First-principles data

compound  case  method  remark  Bader charge of N (ground state) [e]  Bader charge of N (with the core hole, counting its charge) [e]
amorphous Si3N4 (NH2: 4.3 nm⁻², NH: 4.3 nm⁻²)  surface N atom (bonded to 2 Si, and to Hf of the adsorbate; accepting an H bond from N; 1.5 Å below the adsorbate-free surface's top heavy atom) beside reacted HfBr4 (split into Br3Hf (on N) and Br (on Si)), 0.86 nm⁻² coverage  r²SCAN on r²SCAN+rVV10 geometries  one small patch, and a learned potential made the glass; the surface is metastable, as it has a lower form; other products may be lower  -2.15  -1.64